DFT results

With G0W0@r2SCAN (with r2SCAN's spin-orbit coupling added), we obtain for clinopyroxene ZnSiO3 a computed least direct gap by G0W0 with spin-orbit coupling of 6.86 eV and a computed excess of the least direct gap over the band gap by G0W0 with spin-orbit coupling of 0.23 eV.
Calculations on MoSe2 [R3m, no. 160] with HSE06+D3 yield a volume of 18.8 Å³/atom.